| Formula | Space group | Theory | Result |
|---|---|---|---|
| Nb$_{2}$Se$_{2}$S | No. 11 | r2SCAN meta-GGA | net magnetic moment μ 0.00 Bohr magnetons per atom |
| Ba3FeTa2O9 | P-3m1 | r2SCAN meta-GGA | mass density 7.81 g/cc; E$_{hull}$ (compound itself excluded from the hull) -3 meV per atom; crystal binding energy relative to isolated atoms 6.56 eV/atom |